Calculated properties

## half-Heusler CuMgSb
PET-OMat-S (machine-learned potential) results
lowest zone-centre optic mode frequency (negative when imaginary): 156.3 cm^-1

## Ca2NI (P63/mmc), +2% biaxial strain in the (10-10) plane
mBEEF results
atomic volume: 24.1 A^3/atom

## Hg4S3Se (Pmm2)
PET-MAD-S 1.6 (machine-learned potential) results
remark: without LO-TO splitting
highest phonon wavenumber at q = 0 (without LO–TO splitting): 265 cm^-1

## SnAuAg4 (C2)
DFT-HSE06 results
remark: without LO-TO splitting
highest phonon wavenumber at q = 0 (without LO–TO splitting): 152 cm^-1

## Ag2RbFrTeSe (C2/m)
DFT-PBEsol results
G_VRH: 15.85 GPa
Young's modulus (Voigt–Reuss–Hill average): 40.16 GPa
maximum zone-centre vibrational frequency of the computational cell: 165.7 cm^-1
enthalpy of mixing ΔH_mix from the P-3m1 end members FrRbAg2Te2 and FrRbAg2Se2: 5.599 meV/atom
Poisson's ratio (Voigt–Reuss–Hill average): 0.267
longitudinal wave velocity of the polycrystalline aggregate: 2.844 km s⁻¹

## AlGaTeSSe (P1)
DFT (LDA) results
remark: doubtful: it includes the strain energy of another functional's geometry
enthalpy of formation: -0.61 eV atom⁻¹

## MgCd3S3Se (R3m)
DFT-r2SCAN results
lowest zone-centre optic mode frequency (negative when imaginary): 50.89 cm^-1
isotropic average of the lattice thermal conductivity tensor at 300 K: 7.062 W m⁻¹ K⁻¹
300 K lattice thermal conductivity (LTC) transverse to the c axis: 6.723 W m⁻¹ K⁻¹
κ_L,c(300 K): 7.740 W m⁻¹ K⁻¹
κ_l,avg (300 K, no isotope scattering): 7.269 W m⁻¹ K⁻¹

## Si2Se (Cmcm), at 2 GPa
MS-PBEl results
remark: doubtful: the gap is so narrow that the bands may be crossed or inverted
theoretical electronic band gap: 0.13 eV

## ZnSn3Se4 (Amm2)
r2SCAN+SOC results
remark: doubtful: it includes the strain energy of another functional's geometry
enthalpy of formation: -0.41 eV atom⁻¹

## Sr3Ba3P3ICl2 (Cm), -2.4% biaxial strain in the (001) plane
DFT-PBEsol results
lowest zone-centre optic mode frequency (negative when imaginary): 58.97 cm^-1

## Al3AuLa3Si2 (P-62m)
DFT-r2SCAN results
crystal density: 6.097 g/cc
mean nearest-neighbour distance: 2.892 Å
cell length a: 7.292 Å
unit-cell parameter c: 4.441 Å
average distance from the Au site to its 9 nearest neighbors: 2.869 Å

## ZrY2N3 (P-3m1), at 8 GPa
HSE12s results
atomic volume: 12.9 A^3/atom